DFT results

When the (0 0 1) facet of Sr-Pt-Al compound SrPtAl4 in Pmma is calculated with r2SCAN meta-GGA, the WF is 2.9 eV.